First-principles data

With r2SCAN+rVV10, we obtain for a C atom (bonded to 3 H and In; C-In 2.19 Å) of intact adsorbed InMe3 on amorphous HfO2 with 6.7 F atoms/nm² (surface coverage 0.84 nm⁻²) (remark: one small patch, and a learned potential made the glass; the surface is metastable, as it has a lower form) a C–H bond length of 1.09 Å and a height along the surface normal, measured from the adsorbate-free slab's topmost heavy atom of -0.6 Å.

Calculations on a C atom (in C5H5Zr; bonded to H, 2 C and Zr; one of 5 alike) of the adsorbed product of the step O-H* + (O)2Zr(C5H5)(NMe2)* → (O)3Zr(C5H5)* + HNMe2 (earlier: ZrCp(NMe2)3 binds at O-H and loses NMe2 as HNMe2, then the grafted group loses NMe2 as HNMe2 to another O-H) on amorphous SiO2 with a surface OH density of 4.1 nm⁻² (surface coverage 0.69 nm⁻²) with r2SCAN+rVV10 (remark: one small patch, and a learned potential made the glass; the surface is metastable, as it has a lower form; the product may have lower forms) yield a C–H bond length of 1.08 Å, a C–C bond length of 1.41 Å, a C–Zr bond length of 2.53 Å and a height along the surface normal, measured from the adsorbate-free slab's topmost heavy atom of 2.4 Å.

With r2SCAN+rVV10, we obtain for a C atom (bonded to H and 2 C, and to Ru of the surface; one of 5 alike) of intact adsorbed NiCp2 on bare (110) face of RuAl (surface coverage 1.00 nm⁻²) (remark: partly dissociated, with a bond stretched by over 18%) a C–H bond length of 1.08 Å, a min. C-C bond distance of 1.44 Å, a d_max(C–C) of 1.50 Å, an interatomic distance of the C-Ru bond (adsorbate to substrate) of 2.20 Å and a height along the surface normal, measured from the adsorbate-free slab's topmost heavy atom of 2.0 Å.

Calculations on a C atom (bonded to H, N and 2 C; one of 2 alike) of intact adsorbed SiH3(NiPr2) on pristine tungsten (110) substrate (surface coverage 0.88 nm⁻²) with r2SCAN+rVV10 (remark: partly dissociated, with a bond stretched by over 18%; at best metastable, as a reacted form is lower) yield a C–H bond length of 1.09 Å, a C–N bond length of 1.48 Å, a C–C bond length of 1.53 Å and a height along the surface normal, measured from the adsorbate-free slab's topmost heavy atom of 4.2 Å.